Simulation summary

LiTi3N4 (Pm-3m), (110) surface / DFT (r2SCAN) / surface energy 1.54 J/m²
Cu<sub>2</sub>Ta<sub>4</sub>O<sub>11</sub> (C2), (201) face / r2SCAN+U / surface energy 1.16 J/m²
Zr2N (P42/mnm), (101) surface / DFT (r2SCAN) / surface energy 2.31 J/m²
LiVMoN<sub>3</sub> (P6<sub>3</sub>mc), (0001) face / DFT (r2SCAN) / surface energy 1.12 J/m²
Cu<sub>2</sub>AuVSe<sub>4</sub> (P-42m), (111) face / DFT (r2SCAN) (remark: may be polar) / surface energy 0.51 J/m²
LiBaO (P4/nmm), (110) face / DFT (r2SCAN) / surface energy 0.36 J/m²
BiIn<sub>2</sub>Te<sub>4</sub> (I4/m), (121) face / r2SCAN+rVV10 / surface energy 0.25 J/m²
GaCr(BO<sub>3</sub>)<sub>2</sub> (R-3), (01-12) face / DFT (r2SCAN) / surface energy 1.34 J/m²